Calculated properties

Within r2SCAN meta-GGA, the 193Ir Mössbauer spectrum of Ti4MoIr5 (P4/mmm) is found to have a mean isomer shift δ with respect to metallic iridium of 1.26 mm/s.
Within r2SCAN meta-GGA, recoil-free γ-ray resonance absorption by iridium-193 in NbV4Ir5 (P4/mmm, No. 123) is found to have a mean isomer shift δ with respect to metallic iridium of 1.25 mm/s.
Within r2SCAN meta-GGA, the 193Ir Mössbauer spectrum of La8Ir4Pt (C2/m) is found to have a mean isomer shift δ with respect to metallic iridium of 3.53 mm/s.
Within r2SCAN meta-GGA, recoil-free γ-ray resonance absorption by iridium-193 in Zr2Ir5Al (Pbam, No. 55) is found to have a mean isomer shift δ with respect to metallic iridium of 0.37 mm/s.
The 193Ir Mössbauer spectrum of CrRh3Ir6 (P21/m) was studied in r2SCAN meta-GGA, where its mean isomer shift δ with respect to metallic iridium equals 0.54 mm/s.
Recoil-free γ-ray resonance absorption by iridium-193 in MoIr2 (Pnma, No. 62) was studied in r2SCAN meta-GGA, where its mean isomer shift δ with respect to metallic iridium equals 0.66 mm/s.
The 193Ir Mössbauer spectrum of Sc6Fe2Ir (Immm) was studied in r2SCAN meta-GGA, where its mean isomer shift δ with respect to metallic iridium equals 1.87 mm/s.
Within r2SCAN meta-GGA, the 193Ir Mössbauer spectrum of Y3Mg2Ir3Zn (Amm2) is found to have a mean isomer shift δ with respect to metallic iridium of 2.01 mm/s.
The 193Ir Mössbauer spectrum of Ir4GaAl3 (P4/mmm) was studied in r2SCAN meta-GGA, where its mean isomer shift δ with respect to metallic iridium equals -0.73 mm/s.
Within r2SCAN meta-GGA, recoil-free γ-ray resonance absorption by iridium-193 in MnIr3Al2 (P4/mmm, No. 123) is found to have a mean isomer shift δ with respect to metallic iridium of -0.37 mm/s.
Recoil-free γ-ray resonance absorption by iridium-193 in HfIr6Ga5 (Immm, No. 71) was studied in r2SCAN meta-GGA, where its mean isomer shift δ with respect to metallic iridium equals -0.68 mm/s.
Recoil-free γ-ray resonance absorption by iridium-193 in Sr2MgIr3As4 (P-4m2, No. 115) was studied in r2SCAN meta-GGA, where its mean isomer shift δ with respect to metallic iridium equals -0.27 mm/s.
Recoil-free γ-ray resonance absorption by iridium-193 in Fe4Ir5Ga (P4/mmm, No. 123) was studied in r2SCAN meta-GGA, where its mean isomer shift δ with respect to metallic iridium equals -0.20 mm/s.
Recoil-free γ-ray resonance absorption by iridium-193 in Sc6Ir5Ge (Immm, No. 71) was studied in r2SCAN meta-GGA, where its mean isomer shift δ with respect to metallic iridium equals 1.18 mm/s.
Recoil-free γ-ray resonance absorption by iridium-193 in UIrGa (P-62m, No. 189) was studied in r2SCAN meta-GGA, where its mean isomer shift δ with respect to metallic iridium equals 1.81 mm/s.
The 193Ir Mössbauer spectrum of Y2Ir5InSi2 (P4/mbm) was studied in r2SCAN meta-GGA, where its mean isomer shift δ with respect to metallic iridium equals -0.25 mm/s.